| Formula | Space group | Case | Method | Result |
|---|---|---|---|---|
| germanium-I | - | substitutional Nb (Nb$_{\mathrm{Ge}}$) | DD-RSH-CAM | displacement of the Nb atom from the lattice site (charge 0) 0.27 Å; displacement of the Nb atom from the lattice site (charge -1) 0.13 Å |
| diamond cubic elemental silicon | Fd$\bar{3}$m, No. 227 | substitutional Nb (Nb$_{\mathrm{Si}}$) | DD-RSH-CAM | displacement of the Nb atom from the lattice site (charge 0) 0.28 Å |